1. clean (110) surface of molybdenum, reaction [C5H4N]* + Mo(NtBu)2(NMe2)2 → NMe2* + [C5H4N]Mo(NtBu)2(NMe2)* (Mo(NtBu)2(NMe2)2 = bis(tert-butylimido)bis(dimethylamido)molybdenum) at a full inhibitor layer of pyridine (bound by pyridine → C5H4N* + ½ H2; 4.6 per nm²), surface cell area 1.54 nm², p = 10 Pa: transition-state theory on r2SCAN+rVV10 (remark: not checked against measurements; from a constrained structure, not a true saddle; with estimated vibrations) log10 A (s⁻¹), reaction from the adsorbed state, 250 °C 9.5, log k (base 10, k in s⁻¹) for the surface reaction from the adsorbed state at 250 °C -38.3
2. ferroelectric LiNbO3 (R3c), As_{i} center: DD-RSH-CAM (remark: a lower state may be missing; the guest may have taken a host atom's site; this method missed its lab check) ε(3+/2+) − E_v 4.99 eV, E_c − ε(3+/2+) 1.31 eV, ε(2+/−) − E_v 5.06 eV, E_c − ε(2+/−) 1.24 eV
3. Ir (Fm-3m), free-standing 1.11 nm thick (111) film, 5-atomic-layer slab, ordered F adsorption on the top side at a coverage of 7.8 × 10¹⁴ atoms/cm², conduction along [1-21] at 300 K: r²SCAN (remark: not checked against measurements) ballistic electrical conductance per unit transverse length 21.1 G₀/nm, ballistic conductance normalised to cross-sectional area 1.47 ×10¹⁵ S/m², ballistic conductance per unit area relative to bulk 0.740, conductivity normalised by its bulk value at the same constant τ 0.556
4. bare Rh(111), C atom (bonded to 3 H and Al) of intact adsorbed AlMe3, coverage 1.01 per nm²: r2SCAN ΔSCF on r2SCAN+rVV10 geometries (remark: its lab check passed, but had no case like this) C 1s core-level binding energy relative to E_F (calibrated against one experimental peak) 283.25 eV
5. the gas-phase reaction GeH3(NHtBu) → GeH3(NH2) + Me2C=CH2: CCSD(T)//PBE0-D3(BJ) (remark: not checked against measurements) ΔH_rxn at 298 K 63.2 kJ mol⁻¹
6. gas-phase dissociative ionization e⁻ + AlMe3(PH3) → AlMe2(PH3) + CH3⁺ + 2 e⁻: PBE0-D3(BJ)//ωB97X-D3(BJ) (remark: not checked against measurements) thermochemical threshold at 0 K 13.34 eV
7. α-AlF3, (11-20) surface, reaction Al* + F* + Ga(NMe2)3(g) → Al(NMe2)* + GaF(NMe2)2(g) at a top Al atom (originally bonded to 5 F), A = 1.39 nm² per surface cell: RPBE//r2SCAN+rVV10 (remark: not checked against measurements) energy change on ligand uptake 0.26 eV
8. gas-phase dissociative ionization e⁻ + MoCp(NO) → MoCp + NO⁺ + 2 e⁻: PBE0-D3(BJ)//ωB97X-D3(BJ) (remark: not checked against measurements; a ground state's spin is unsure) thermochemical threshold at 0 K 13.07 eV